Simulation summary

orthorhombic cobalt monophosphide was studied in r²SCAN, where its shear modulus equals 119 GPa and its Young's modulus of elasticity equals 297 GPa.
ZnVO3 (space group P-1) was studied in HSE, where its maximum magnetic moment on an individual atom equals 0.75 μB, its volume magnetization μ0M equals 0.22 T and its min(E_non-FM) − EFM equals 2 meV per magnetic atom.